| Compound | Symmetry | Case | Theory | Remark | Defect formation energy [eV] |
|---|---|---|---|---|---|
| Hf3TiS2Se6 | P3m1 | neutral S_i, 48-atom supercell, referenced to the pure elements | DFT-LDA | doubtful: it includes the strain energy of another functional's geometry | 1.7 |